| crystal | case | method | surface energy [J/m2] |
|---|---|---|---|
| (10-10) wurtzite AlAs surface | 6.9 Å thick | PET-MAD-S 1.6 (machine-learned potential) | 0.73 |